Computed values

Formula; Space group; Method; Net magnetic moment [μB per atom]
Sn2Lu2O7; #227; r²SCAN; 0.00
Zn2TeSe; R3m; r²SCAN+rVV10; 0.00
ordered PbZr0.5Ti0.5O3; #107; r²SCANh; 0.00
Sc6Fe2In; Immm; r²SCAN; 0.15
VCrLaCaO6; #7; r²SCAN+U; 0.00
LuLi3I6; #5; r²SCAN; 0.00
Ni7Sc4Si6; #229; r²SCAN; 0.00
Sn2Ga2Ca3; #71; r²SCAN; 0.00